Compound	Symmetry	System	Method	Remark	Result
amorphous oxide of Ga and Zn in the atomic ratio 1:5	-	Zn atom (bonded to 3 O; to 4 O without the defect; 2.26 Å from the defect) at interstitial H (charge -1; as a hydroxyl; nearest metals Zn at 2.3 Å, Zn at 2.4 Å, Zn at 2.6 Å, Ga at 2.6 Å and Zn at 2.6 Å)	r2SCAN	not checked against measurements; a learned potential made the glass; metals trap two of the electrons, and in HSE06 such forms are almost never as stable as charge +1; includes a lasting rearrangement of the glass; without the cell's charged background, about 0.2 eV higher per unit of positive charge; with the core hole its sign may differ	initial-state chemical shift of the Zn 1s binding energy from its mean in the defect-free film 0.89 eV; initial-state Zn 1s core-level binding energy shift relative to the same atom in the defect-free structure 0.09 eV
2Si+1Ga-backed N dangling-bond trap near Si3N4 on polar-face Al0.25Ga0.75N	-	1.3 Å into the amorphous Si3N4 from interface 1, the metal face, (0001), of Al0.25Ga0.75N against Si3N4, Fermi level at the VBM of Al0.25Ga0.75N, against H2 molecules	r2SCAN	one site in one model; not checked against measurements	formation energy of the charge state +1 defect from the hydrogen-passivated site 1.53 eV; formation energy of the charge state -1 defect from the hydrogen-passivated site 2.84 eV
rutile germanium(IV) oxide	P42/mnm, no. 136	W incorporated on the Ge sublattice, total magnetic moment 0 μB for q = +2 and 1 μB for q = +1	HISS	such values missed their lab check	full width at half maximum of the emission band at 0 K for electron capture at charge +2 0.62 eV; PL band width W(0 K) for hole capture by the +1 state 0.60 eV
Al,H-codoped t-ZrO2 (P42/nmc) with 3.12% Al on the cation sublattice and 1.56% H on the anion sublattice	-	fully relaxed Zr31AlO63H supercell, one special quasi-random structure	r2SCAN+rVV10	not checked against measurements	orientationally averaged ε∞ 5.08